First-principles data

compound & symmetry & functional & formation energy [eV per atom] \\
\hline
triclinic Ti3Se3S2Te & P1, triclinic & rVV10 & -1.1 \\